Simulation summary

[DFT-HSE06] MgAlB5C3 in Pm: mean atomic volume = 9.0 Å^3/atom